rev-vdW-DF2 predicts that the amidinate species AlH(Me-amd) adsorbed on a (111)-oriented iridium surface (Me-amd: N,N'-dimethylacetamidinate) (remark: this method missed its lab check; a bond is so stretched that an adsorbate may be little more than its pieces) has a formation energy (reference phases: Al(s), CH4(g), NH3(g), H2(g)) of 0.43 eV.
DFT (r2SCAN) gives S on O's site in MgO [Fm-3m] (in its lowest form at each charge) (remark: one charge would lose its carrier to a band; not checked against measurements) a (2+/+) double donor level above the valence band of -0.71 eV, a pressure coefficient of the (+2/+1) transition level relative to the valence band maximum of -30 meV/GPa and a pressure dependence of the (+2/+1) level depth below EC, d(EC − ET)/dP of 91 meV/GPa.